Computed values

TlY2RbSe4 (P-6m2), under biaxial strain of +1% in the (11-20) plane by LAK (remark: doubtful) -> conduction-band effective mass 0.77 mₑ
Cs2PtF6 (caesium hexafluoroplatinate(IV)) (P-3m1) by SCAN -> conduction-band effective mass 3.48 mₑ